Calculated properties

Y8C3O2 (C2/m) / r2SCAN / incompressibility: 85 GPa
Ca4CoNi2C5 (C2/m) / r2SCAN / incompressibility: 83 GPa
C10H8MnO6 (C2/c) / r2SCAN+rVV10 / incompressibility: 15 GPa
Zr2AsTe2 (R-3m) / r2SCAN+rVV10 / incompressibility: 43 GPa
AuPt6Fe (P4/mmm) / r2SCAN / incompressibility: 240 GPa
Mn2Sr2P2N (C2/m) / r2SCAN / incompressibility: 64 GPa
C8H8BF2LiN2O4 (P21/m) / r2SCAN+rVV10 / incompressibility: 16 GPa
MoMgO4 (P2/c) / r2SCAN / incompressibility: 130 GPa
La2RbC6O6N6Cl (P63/m) / r2SCAN / incompressibility: 59 GPa
C10H12CdO8 (C2/c) / r2SCAN+rVV10 / incompressibility: 22 GPa
MgGeS3 (P21/c) / r2SCAN+rVV10 / incompressibility: 19 GPa
Na2RbSi17 (Fd-3m) / r2SCAN / incompressibility: 82 GPa
PdRh4Ca2Sb3 (P-4m2) / r2SCAN / incompressibility: 115 GPa
ZrZnMgO4 (Imma) / r2SCAN / incompressibility: 153 GPa
CuPtTi2 (P21/m) / r2SCAN / incompressibility: 163 GPa
Pd4CaGe2 (P42/mnm) / r2SCAN / incompressibility: 129 GPa
PbCuHo (P63mc) / r2SCAN / incompressibility: 79 GPa
Cu2BaGe2O7 (Pnma) / r2SCAN / incompressibility: 83 GPa
MnPt5Bi (P4/mmm) / r2SCAN / incompressibility: 172 GPa
Pd4Sc2CaGe4 (Immm) / r2SCAN / incompressibility: 122 GPa
Ta2La3O2N5 (I4/mmm) / r2SCAN / incompressibility: 204 GPa
BaAlF5 (P212121) / r2SCAN / incompressibility: 46 GPa
olivine FeLiAsO4 (Pnma) / r2SCAN+U / incompressibility: 90 GPa
Al4IrNiCo2 (R-3m) / r2SCAN / incompressibility: 183 GPa
NaNi(SO4)F·2H2O (P21/m) / r2SCAN+U / incompressibility: 50 GPa
Pd7Sr3Si2 (R-3m) / r2SCAN / incompressibility: 87 GPa
AuCo3Zr6Hf2 (C222) / r2SCAN / incompressibility: 110 GPa
Al2AuAgTe4 (I-4) / r2SCAN+rVV10 / incompressibility: 54 GPa
Sn2Be2AsP3 (C2) / r2SCAN / incompressibility: 76 GPa
Sc2Zn6Si3 (P-62m) / r2SCAN / incompressibility: 97 GPa
AlIrSr (P4/nmm) / r2SCAN / incompressibility: 56 GPa
C8H10N14O4 (P-1) / r2SCAN+rVV10 / incompressibility: 18 GPa